First-principles data

LiGdOS in P4/nmm, -1% biaxial strain in the (001) plane by MACE-MPA-0 (machine-learned potential) → ΔE vs. the undeformed cell 1.869 meV atom⁻¹, mean in-plane stress (negative in compression) -1.859 GPa